Simulation summary

| Formula | Symmetry | Functional | Daylight transmittance of a 10 nm film [%] |
|---|---|---|---|
| Li9Ge4 | Cmcm | r²SCAN | 59 |
| AgAsSe2 | P4mm, #99 | r²SCAN | 33 |
| AgSbTeSe | Cm, #8 | r²SCAN+rVV10 | 31 |
| SrPtGe | P-6m2 | r²SCAN | 44 |
| YPS | P4/nmm, #129 | r²SCAN | 53 |
| Sm2Te5 | Cmcm, #63 | r²SCAN+rVV10 | 59 |
| K3Au2 | Immm | r²SCAN | 75 |
| AgTe2 | P63/mmc, #194 | r²SCAN+rVV10 | 59 |
| Mg2RhGe | R3m | r²SCAN | 37 |
| NaLiSn2S4 | Fmm2 | r²SCAN | 71 |
| BaSrRh2N2 | P-4m2 | r²SCAN | 56 |
| Rh2InP | Pmmn, #59 | r²SCAN | 27 |